Simulation summary

compound	space group	case	functional	total spin magnetic moment of the cell [μB]	maximum local spin moment [μB]
cubic NiPd2Zn	#225	-	DFT-PBEsol	4.551	0.489
cubic CrF6La	#225	O replacing F (O_F), 1/24 substitution	DFT-PBEsol	11	2.483